crystal; case; method; remark; result
SiO2/Si(001) (model 2); "Si atom (bonded to 4 O at 1.62 to 1.65 Å; 3.9 Å from the defect's centre; 2.3 Å into the amorphous SiO2 from the interface) at interstitial H (charge +1; 5.4 Å into the amorphous SiO2 from the interface) in a stack"; r2SCAN ΔSCF on HSE06 geometries; "atoms' shifts narrowly missed their lab check; one small model of the interface; the frozen core made Si's shifts 12% too large in test molecules"; core-level Si 2p binding-energy shift (relative to the same atom without the defect) 0.62 eV
silicon; Al_Si–Au_Si, charge -2, atom: Si with 3 Si at 2.32 to 2.36 Å and 1 Au at 2.36 Å, 2.4 Å from the defect; PBEsol ΔSCF on r2SCAN geometries; "such values missed their lab check; one k-point can split like atoms by about 0.3 eV; the frozen core may make Si's shifts 10 to 20% too large"; core-level Si 2p binding-energy shift (relative to the perfect crystal) -1.03 eV
4H-SiC slab with SiO2-covered polar surfaces; "Si atom (bonded to 4 O at 1.61 to 1.62 Å; 4.2 Å from the defect's centre; 5.1 Å into the amorphous SiO2 from the interface at the C face (000-1) of 4H-SiC) at interstitial H (charge +1; 3.8 Å into the amorphous SiO2 from the interface at the Si face (0001) of 4H-SiC) in a stack"; HSE06 ΔSCF; "atoms' shifts narrowly missed their lab check; one small model of the interface; a bond of the stack has broken; the frozen core made Si's shifts 12% too large in test molecules"; core-level Si 2p binding-energy shift (relative to the same atom without the defect) 0.45 eV